We ran PBEsol on F diffusion along the Σ7 (21-30)[0001] symmetric tilt grain boundary in hcp Ru (remark: the same calculation in r2SCAN missed its lab check) and found that its migration barrier of the pair of substitutional F and a vacancy on Ru sites (along [0001]) is 2.25 eV, its migration barrier of the pair of substitutional F and a vacancy on Ru sites (along [4-510]) is 3.44 eV, its migration barrier of the interstitial F (along [0001]) is 0.71 eV and its migration barrier of the interstitial F (along [4-510]) is 2.98 eV.